First-principles data

DFT (LDA) run on yttrium- and silicon-doped Pca2_1 HfO2 with the two dopants on 6.25% and 3.12% of the cation sites respectively and 1.56% of the O sites vacant for charge compensation, 0 GPa, Hf29Y2SiO63 quasirandom supercell, single configuration (remark: not checked against measurements) finished: lattice constant a = 5.185 Å, lattice constant b = 4.993 Å, lattice constant c = 5.021 Å
a collision-limit estimate on ωB97M(2)//PBE0-D3(BJ) run on gas-phase reaction WCl5(NiPr2) → WCl5 + NiPr2 (remark: not checked against measurements; spin-orbit coupling is treated only roughly) finished: log10 of an upper bound on the high-pressure rate constant in s⁻¹ (200 °C) = -1.0, log10 of an upper bound on the high-pressure rate constant in s⁻¹ (300 °C) = 2.8, log10 of an upper bound on the high-pressure rate constant in s⁻¹ (400 °C) = 5.4
transition-state theory on ωB97M-V//r2SCAN+rVV10 run on model SiOCH: methylated a-SiO2, 2.8 Si-CH3 nm⁻², 1.4 OH nm⁻², reaction [C5H9O2]* + Ru(EtCp)2 → EtCp* + [C5H9O2]Ru(EtCp) (Ru(EtCp)2 = bis(ethylcyclopentadienyl)ruthenium) at a full inhibitor layer of pivalic acid (bound by tBuCOOH + OH* → C5H9O2* + H2O; 0.7 per nm²), 1.45 nm² surface unit cell, gas-phase pressure of 10 Pa (remark: not checked against measurements; a higher saddle may lie on the way; from a constrained structure, not a true saddle; one patch of a glass that a learned potential made; the slab may have a lower form; with estimated vibrations) finished: log10 of the net rate per site in s⁻¹, ignoring competing reactions (150 °C) = -43.8, log10 of the net rate per site in s⁻¹, ignoring competing reactions (250 °C) = -35.7, log10 of the net rate per site in s⁻¹, ignoring competing reactions (350 °C) = -30.1
rev-vdW-DF2 run on Co(cyclo[C(CHCH3)CHCHCHCH])(EtCp) adsorbed on Al/Co-terminated CoAl(110) finished: net Bader charge on the adsorbate = -1.79 e, work function change on adsorption (one adsorbate per 1.6 nm²) = -1.09 eV, highest harmonic wavenumber of the adsorbate = 3109 cm-1
rev-vdW-DF2 run on Zr_Ru defect 4.3 Å beneath the Al-terminated (100) surface of RuAl (remark: this method missed its lab check on pure metals) finished: substitution energy (Zr taken from solid Zr, Ru returned to solid Ru) = 0.20 eV
PBEsol ΔSCF on r2SCAN+rVV10 geometries run on pristine Mo(110), surface Mo atom (bonded to 10 Mo, and to 2 C of the adsorbate; 0.1 Å above the adsorbate-free surface's top heavy atom) beside reacted hexafluorobutadiene (split into C4F4 (on Mo) and 2 × F (on Mo)), surface coverage 0.89 nm⁻² (remark: its lab check passed, but had no case like this; other products may be lower) finished: core-level Mo 3d5/2 binding energy (from the Fermi level, calibrated to one measured line) = 227.71 eV, core-level Mo 3d5/2 binding-energy shift (relative to the substrate's own line) = -0.19 eV
r2SCAN-D4//ωB97X-D3(BJ) run on gas-phase ion-pair formation e⁻ + Ir(Me-amd) → Ir⁻ + Me-amd⁺ (rearranged) + e⁻, Me-amd: N,N'-dimethylacetamidinato (remark: not checked against measurements) finished: thermochemical threshold energy at 0 K = 9.69 eV
ωB97X-D3(BJ) run on gaseous TiF4(CO), name: carbonyltetrafluorotitanium finished: largest F-Ti-F angle = 115 degrees
LAK + Boltzmann transport with a constant mean free path run on PdCu4 in P42/m, crystal structure from r2SCAN (remark: the same calculation in r2SCAN missed its lab check) finished: ordinary weak-field Hall coefficient at 295 K (negative if electron-like) (field along a) = -1.20 ×10⁻¹⁰ m³/C, ordinary weak-field Hall coefficient at 295 K (negative if electron-like) (field along c) = 1.69 ×10⁻¹⁰ m³/C, ordinary weak-field Hall coefficient at 295 K (negative if electron-like) (averaged over directions) = -0.238 ×10⁻¹⁰ m³/C
ωB97M-V//r2SCAN+rVV10 run on a-Al2O3 with an areal fluorine density of 7.2×10¹⁴ cm⁻², reaction AlBr* + 2 F* → Al vacancy + AlF2Br(g) at a top Al atom (originally bonded to 2 O and 2 F), 1.11 nm² surface cell (remark: not checked against measurements; one patch of a glass that a learned potential made; the surface is metastable, as it has a lower form) finished: desorption energy of the etch product = 3.16 eV
r2SCAN ΔSCF on r2SCAN+rVV10 geometries run on pristine Ru(0001), C atom (in C12H10Mo; bonded to H and 2 C, and to Ru of the surface) of reacted Mo(C6H6)2 (split into C12H10Mo (on Ru) and 2 × H (on Ru)), surface coverage 0.99 nm⁻² (remark: its lab check passed, but had no case like this; other products may be lower) finished: core-level C 1s binding energy (from the Fermi level, calibrated to one measured line) = 284.33 eV
ωB97M-V//r2SCAN+rVV10 with a CCSD(T) cluster correction run on Si(100)-(2×1), with one H on each dimer atom, etch step (*Si)2(*SiH)SiH + HF(g) + H2O(g) → (*Si)2(*SiH)SiF + H2(g) + H2O(g) (HF replacing H, with H2O as the proton's relay), 1.18 nm² cell (remark: not checked against measurements) finished: co-adsorption energy of both molecules before reaction (negative if bound) = -0.65 eV, reaction energy (from the separated reactants to the separated products) = -0.91 eV, reaction energy (from the separated reactants to the adsorbed products, before desorption) = -1.33 eV, desorption energy of both gaseous products = 0.41 eV
r2SCAN+rVV10 run on a free-standing (001) film of 6 cation layers cut from monoclinic (P21/c) ZrO2, with 2 × (O replaced by 2 F) on each face per 27 Å² cell (remark: not checked against measurements) finished: change from the bulk in the spacing between cation layers 1 and 2 (counted from the surface, mean of both faces) = 0.3 %, change from the bulk in the spacing between cation layers 2 and 3 (counted from the surface, mean of both faces) = -0.8 %, change from the bulk in the spacing between cation layers 3 and 4 (counted from the surface, mean of both faces) = -0.5 %
ωB97M-V/C-PCM//B3LYP-D4 run on aqueous reaction C2H10O3Si3 (SMILES C[Si]1(C)O[SiH2]O[SiH2]O1) + H2O → Si(OH)(CH3)2(OSiH2OSiH2OH), pure water as a continuum only, non-dissociated solutes at 1 mol/L (remark: checked against only a few measurements) finished: Gibbs energy of reaction at 25 °C = 11.7 kJ/mol
CCSD(T) with measured sublimation enthalpies and rev-vdW-DF2's formation energy of the solid run on reaction 2 PtCl2(CO)2(g) + 2 SiH2I2(g) → Pt2Si(s) + SiCl4(g) + 4 CO(g) + 2 H2(g) + 2 I2(g) finished: reaction enthalpy at 298 K = -2.08 eV
PBEsol ΔSCF on r2SCAN+rVV10 geometries run on F-terminated m-HfO2(-111) (18.3 F nm⁻²), O atom (bonded to Mo, and to Hf of the surface) of intact adsorbed MoO2Cl2, surface coverage 0.76 nm⁻² (remark: its lab check passed, but had no case like this; the surface is metastable, as it has a lower form; a bond of the surface opens) finished: core-level O 1s binding energy (from the vacuum level of the adsorbate-free surface, calibrated to one measured line) = 538.19 eV, core-level O 1s binding-energy shift (relative to the substrate's own line) = 0.36 eV